| Formula | System | Theory | dTS(Al-H), breaking bond [Å] | Absolute value of the transition-state imaginary frequency, frozen slab [cm⁻¹] | q_Bader(ads) at the TS [e] | ΔZPE‡ (forward) [eV] |
|---|---|---|---|---|---|---|
| the reaction AlH(Me-amd)* → Al(Me-amd)* + H* on Al-terminated RuAl(100) | Me-amd: N,N'-dimethylacetamidinate | rev-vdW-DF2 | 3.36 | 179 | -1.11 | -0.11 |
| the reaction AlHF* → AlF* + H* on Al/Rh-terminated RhAl(110) | - | rev-vdW-DF2 | 2.41 | 261 | 0.83 | -0.03 |